Within DD-PBE0 on HSE06 geometries, a vacancy of Si next to a vacancy of Si in diamond cubic Si [Fd-3m] (charge +1, spin 1/2, about C2h symmetry, nucleus: Si with 3 Si at 2.36 to 2.44 Å, 3.7 Å from the atom with the most spin, mean of 4 alike) (remark: the ground state is unsure; not the lowest state that a search found; the isotropic part lacks core polarization) is found to have an isotropic part of the ²⁹Si hyperfine tensor of -26.0 MHz and an A_dip(²⁹Si) (A∥ = A_iso + 2A_dip) of 0.92 MHz.
The (V_O + V_O) complex in alpha-quartz SiO2 [P3221] (charge -1, spin 1/2, about C2 symmetry, nucleus: Si with 3 O at 1.66 to 1.68 Å and 1 Si at 2.53 Å, 2.53 Å from the atom with the most spin, mean of 2 alike) was studied in r2SCAN on HSE06 geometries (remark: the isotropic part lacks core polarization), where its isotropic part of the ²⁹Si hyperfine tensor equals -512 MHz and its A_dip(²⁹Si) (A∥ = A_iso + 2A_dip) equals -19.6 MHz.
Within HSE, the (V_Si + F_C) complex in 4H-SiC (4H polytype, charge +2, spin 3/2, on the hexagonal site of Si and the quasi-cubic site of C, about Cs symmetry, nucleus: Si with 4 C at 1.85 to 1.90 Å, 1.85 Å from the atom with the most spin, mean of 2 alike, the lower in isotropic coupling's size of 2 such) (remark: a state with opposed spins is lower; not HSE06's ground state; the isotropic part lacks core polarization) is found to have an isotropic part of the ²⁹Si hyperfine tensor of 11.0 MHz and an A_dip(²⁹Si) (A∥ = A_iso + 2A_dip) of 0.13 MHz.
Within r2SCAN on HSE06 geometries, a C_i center in beta-Si3N4 (charge +1, spin 1/2, about C1 symmetry, nucleus: Si with 4 N at 1.70 to 1.73 Å, 2.54 Å from the atom with the most spin) (remark: the isotropic part lacks core polarization) is found to have an isotropic part of the ²⁹Si hyperfine tensor of -85.2 MHz and an A_dip(²⁹Si) (A∥ = A_iso + 2A_dip) of -5.40 MHz.